formula  symmetry  system  theory  result
InGa2AlAs4  Pm  uniaxially strained by -1.5% along [100]  PET-OMat-S (machine-learned potential)  V/N 25.0 Å3/atom
HgNiC4N4S4  I-4  -  r2SCAN  formation enthalpy 0.17 eV/atom
SrCuSb  P63/mmc  -  HSE06  calculated minimum vertical band gap 0.959 eV
VNi7  Fm-3m  -  AM05+SOC  total magnetic moment per atom 0.15 μB/atom
Ba6AlSbP  P-6  -  PBEsol  electronic density of states near the Fermi level (within about 0.2 eV) 0.768 states/eV per atom
Tl2CuNiCl6  P-3m1  -  TM  total magnetic moment per atom 0.30 μB/atom
MnGeSe4  C2/m  alternating spin-up and spin-down (010) planes  HSE06  largest on-site spin moment 3.702 Bohr magnetons
FeCoIn  P3m1  -  LDA  electronic density of states near the Fermi level (within about 0.2 eV) 0.929 states/eV per atom; DOS spin polarization near EF -36.34 %; largest on-site spin moment 2.624 Bohr magnetons; magneto-crystalline anisotropy energy per atom (positive values indicate an easy axis) 0.037 meV per atom; magnetocrystalline anisotropy energy density (positive for an easy axis) 0.439 MJ/m³; M_orb for the most magnetic atomic species 0.083 Bohr magnetons